DFT results

[r²SCAN] Al1 Mg1 [R-3m, rhombohedral]: electronic density of states near the Fermi level (within about 0.2 eV) = 0.397 states/eV per atom, mean Fermi velocity ⟨v_F⟩ = 12.10 10⁵ m/s
[GGA-PBEsol] Hf1 N4 V3 [P4/mmm, tetragonal], on the lattice of HfTi3N4: electronic density of states near the Fermi level (within about 0.2 eV) = 0.867 states/eV per atom, spin polarization P close to the Fermi level = 18.85 %, maximum local spin moment = 0.647 μB
[LDA] WTiO4 [Cmmm], +2.4% uniaxial strain along [100]: electronic density of states near the Fermi level (within about 0.2 eV) = 0.571 states/eV per atom, E_strained − E_unstrained = 10.08 meV per atom, uniaxial stress (+ tensile, − compressive) = 12.66 GPa
[GGA-PBEsol] Al2 Cu1 Mn1 [P4/mmm, tetragonal]: electronic density of states near the Fermi level (within about 0.2 eV) = 0.410 states/eV per atom, mean Fermi velocity ⟨v_F⟩ = 4.389 10⁵ m/s, spin polarization P close to the Fermi level = -4.56 %, maximum local spin moment = 2.205 μB